Calculated properties

| formula | symmetry | case | functional | result |
|---|---|---|---|---|
| Mg3Hf5N8 | R-3m | - | r²SCAN | reflectance difference between polarizations at 633 nm 6 points; mean interband contribution to Im ε between 800 and 2500 nm 1.8; average 700–1350 nm optical absorption per particle volume for a small spherical nanoparticle in water 33.5 μm² per μm³; average 400–700 nm optical absorption per particle volume for a small spherical nanoparticle in water 6.5 μm² per μm³ |
| beta-NaFeO2-type ZnGeN₂ | - | temperature: 300 | r²SCAN | κL along the highest-κ direction at 300 K (r2SCAN, BTE) 66.70 W/(m·K); isotropic average of the lattice thermal conductivity tensor at 300 K without isotopic disorder (phonon Boltzmann equation, r2SCAN meta-GGA) 68.92 W/(m·K); 4ph scattering rate Γ_4ph normalised by the total rate for heat-carrying modes at 300 K (BTE with r2SCAN force constants) 3.5 %; phonon MFP at 50% of cumulative κL at 300 K from the Boltzmann transport equation with r2SCAN 458.4 nm; lattice thermal conductivity κa at 300 K from r2SCAN BTE calculations 61.83 W/(m·K); lattice thermal cond. κ_latt ∥ b (T = 300 K, r2SCAN, Boltzmann eq.) 63.08 W/(m·K) |
| Cu₂ZnSiSe₃S | Cm | - | AMSET without the carriers' screening of phonons (r2SCAN's bands fitted to HSE06's, with spin-orbit coupling) | AMSET-calculated electron mobility μe at 600 K 169 cm²/(V s); n-type PF_max at 600 K calculated with AMSET 6.3 μW/(cm K²); thermoelectric power from AMSET for 10¹⁹ electrons/cm³ at 600 K -181 uV/K; peak n-type ZT at 600 K with an assumed lattice thermal conductivity 0.30; AMSET electron mobility along the second-best axis at 600 K 170 cm²/(V s); inverse electron lifetime due to polar phonons in the impurity-free crystal at 600 K 49.6 per ps |
| Ti₈C₃N₅ | R3̄m | - | r²SCAN | bulk modulus K 285 GPa |
| Sr₂MgC₆O₆N₆ | R3̄ | - | HSE06 | calculated lowest direct bandgap 5.80 eV; ρ_calc 3.33 g/cm3 |
| famatinite InGa₃As₄ | - | temperature: 300 | r2SCAN+rVV10 | κph ∥ c (300 K, BTE, r2SCAN) 21.01 W/(m·K) |
| Be3SeS2 | I-4m2 | temperature: 300 | Boltzmann equation in PET-MAD, on a structure that the potential relaxed and DFT didn't | coherence fraction κC/κL at 300 K (MLIP, BTE) 0.15 %; MLIP-BTE ratio of four-phonon to total scattering for heat-conducting modes at T = 300 K 4.9 %; phonon mean free path at which the normalized cumulative κL reaches 0.5 (BTE with an MLFF, T = 300 K) 207.8 nm; MLIP lattice thermal conductivity in the a direction at 300 K from the phonon BTE 90.83 W/(m·K); lattice thermal conductivity κb at 300 K from BTE calculations with an ML potential 90.83 W/(m·K); MLIP-based BTE lattice thermal conductivity along c at 300 K 55.21 W/(m·K) |
| Ba₂CuTeO₆ | P1̄ | - | r2SCAN+U | heat of formation -2.1 eV atom⁻¹ |